Calculated properties

When rhombohedral Ba$_{6}$N$_{6}$ORe$_{2}$ [R-3] (-1.6% biaxial strain in the (0001) plane) is calculated with DFT-PBEsol, the spin polarisation near the Fermi level is 1.24 %, the largest spin moment on one atom is 0.030 μB, the energy relative to the unstrained cell is 5.374 meV/atom and the mean in-plane stress, positive in tension is -2.646 GPa. We ran BEEF-vdW on rhombohedral Ag$_{2}$Cl$_{6}$Ir [R-3] and found that its density of states within about 0.2 eV of the Fermi level is 1.099 states/eV per atom. When tetragonal AlFe$_{3}$Pt$_{12}$ [P4/mmm] is calculated with OFR2 (remark: not the ground state), the net moment is 0.81 μB/atom. When monoclinic N$_{2}$Se$_{2}$Sr$_{5}$ [C2/m] is calculated with DFT-PBEsol, the mean electron mass is 0.23 m_e. When monoclinic C$_{7}$H$_{3}$F$_{2}$P [P2$_{1}$/m] is calculated with HSEsol, the calculated smallest direct gap is 3.610 eV. When Mn2NiZnC [P4/mmm] (spins up-up-down) is calculated with DFT-r2SCAN (remark: doubtful), the energy relative to the parallel start is -33.43 meV per Mn atom. When cubic perovskite potassium niobate (+1% uniaxial strain along [001], other dimensions held) is calculated with DFT-PBEsol (remark: doubtful: two programs disagree under PBEsol), the extinction coefficient at 193 nm is 0.584. We ran r²SCAN+D3(BJ) on monoclinic C$_{6}$H$_{7}$N$_{3}$O$_{3}$ [P2$_{1}$/c] and found that its lattice constant a is 9.040 Å, its lattice constant b is 11.20 Å, its lattice constant c is 6.641 Å, its density is 1.674 g/cm³, its mean distance to the nearest neighbour is 1.131 Å and its β of the conventional cell is 93.75 °. When epsilon-iron monosilicide [P2$_{1}$3] (+3% uniaxial strain along [110]) is calculated with DFT-HSE06, the calculated band gap is 1.42 eV. As measured, unstrained FeSi (ε, B20, P213) has a band gap of 0.06 eV. We ran TASK on tetragonal ordered TaW$_{0.8}$Mo$_{0.2}$ [P4/mmm] (-3% uniaxial strain along [110]) and found that its density of states within about 0.2 eV of the Fermi level is 0.610 states/eV per atom. We ran HSE06+D3 on monoclinic C$_{6}$H$_{3}$Cl$_{3}$ [C2/c] (-2.4% biaxial strain in the (001) plane) and found that its longest distance from H to its first shell of neighbours is 1.081 Å and its strain normal to the (001) plane is 2.808 %. When TaIr2 [Fd-3m] is calculated with DFT-HSE06, the volume is 15.7 Å³/atom. We ran DFT-r2SCAN on tetragonal Ag$_{6}$Ni [I4/mmm] and found that its volume is 16.2 Å³/atom. When tetragonal AlTa$_{4}$W$_{5}$ [P4/mmm] is calculated with MACE-MPA-0 (machine-learned potential), the volume is 16.7 Å³/atom. We ran DFT-HSE06 on hexagonal CsKPRb [P6$_{3}$mc] and found that its energy of formation is -0.14 eV/atom. When monoclinic MnRu$_{5}$Sn$_{6}$ [C2/m] is calculated with DFT-HSE06, the calculated band gap is 0.00 eV.